Computed values

* 6-layer stack of BN in Ab Bc Ca Ab Bc Ca stacking, sites lettered from the bottom, anions in capitals: r²SCAN+rVV10 (remark: not checked against measurements) V_2 − V_1 (mean electrostatic potential at each layer's atoms, layers numbered from the bottom) 143.3 mV, number of electrons transferred per unit area from layer 1 to layer 2 above it -3.27 ×10¹² cm⁻², V_3 − V_2 (mean electrostatic potential at each layer's atoms, layers numbered from the bottom) 126.5 mV, number of electrons transferred per unit area from layer 2 to layer 3 above it -3.22 ×10¹² cm⁻², V_4 − V_3 (mean electrostatic potential at each layer's atoms, layers numbered from the bottom) 125.0 mV, number of electrons transferred per unit area from layer 3 to layer 4 above it -3.23 ×10¹² cm⁻²